[HSE06 hybrid DFT] CaMn2Bi2 in P-3m1, #164 (remark: not the ground state): frequency of the lowest Γ-point optical mode (negative values denote imaginary frequencies) = 51.45 cm^-1
[GGA-PBEsol] AlB5Sb5As in Pm, #6: frequency of the lowest Γ-point optical mode (negative values denote imaginary frequencies) = 70.97 cm^-1
[PET-OMat-S (machine-learned potential)] KSrSb in P4/nmm: frequency of the lowest Γ-point optical mode (negative values denote imaginary frequencies) = 25.93 cm^-1
[GGA-PBEsol] calcium hexafluorotitanate in Fm-3m, #225: frequency of the lowest Γ-point optical mode (negative values denote imaginary frequencies) = 14.20 cm^-1, average electronic part of the relative permittivity = 2.153, long-wavelength index of refraction (isotropic average) = 1.467, birefringence (ne − no) = 0.000
[r2SCAN meta-GGA] orthorhombic cesium lead tribromide, -0.8% uniaxial deformation along [010]: frequency of the lowest Γ-point optical mode (negative values denote imaginary frequencies) = 19.14 cm^-1, average electronic part of the relative permittivity = 3.638, long-wavelength index of refraction (isotropic average) = 1.907
[HSE06 hybrid DFT] PbCd2ZnSe4 in Pm, +1.2% biaxial strain in the (001) plane: frequency of the lowest Γ-point optical mode (negative values denote imaginary frequencies) = 23.05 cm^-1
[GGA-PBEsol] Mg2Zn3Al in R-3m, #166, (0001)-plane biaxial strain: +1.6%: frequency of the lowest Γ-point optical mode (negative values denote imaginary frequencies) = 66.06 cm^-1
[PBE0] In3Al2P3As2 in R3m, at 3 GPa: frequency of the lowest Γ-point optical mode (negative values denote imaginary frequencies) = 38.42 cm^-1
[HSE06 hybrid DFT] ordered Cs0.5Na0.5MgAs in P4mm, #99: frequency of the lowest Γ-point optical mode (negative values denote imaginary frequencies) = 57.62 cm^-1
[SevenNet-0 (machine-learned potential)] Al3N2P in P3m1, +1.5% shear strain between [0001] and [11-20]: frequency of the lowest Γ-point optical mode (negative values denote imaginary frequencies) = 60.10 cm^-1
[GGA-PBEsol] Rh2CuGa in Fm-3m, #225: frequency of the lowest Γ-point optical mode (negative values denote imaginary frequencies) = 173.8 cm^-1
[GGA-PBEsol] ZnGa2Se2 in R-3m, #166 (remark: doubtful): frequency of the lowest Γ-point optical mode (negative values denote imaginary frequencies) = 15.96 cm^-1, average electronic part of the relative permittivity = 11.15, long-wavelength index of refraction (isotropic average) = 3.339
[GGA-PBEsol] K2SrOsO6 in Fm-3m: frequency of the lowest Γ-point optical mode (negative values denote imaginary frequencies) = -65.08 cm^-1, birefringence (ne − no) = 0.000
[GGA-PBEsol] Pd2InSn in P4/mmm, #123: frequency of the lowest Γ-point optical mode (negative values denote imaginary frequencies) = 81.50 cm^-1
[r2SCAN meta-GGA] WInO4 in P21/c, #14, -3.6% uniaxial deformation along [100]: frequency of the lowest Γ-point optical mode (negative values denote imaginary frequencies) = 87.75 cm^-1
[PET-OMat-S (machine-learned potential)] beta-hafnium molybdate: frequency of the lowest Γ-point optical mode (negative values denote imaginary frequencies) = 64.82 cm^-1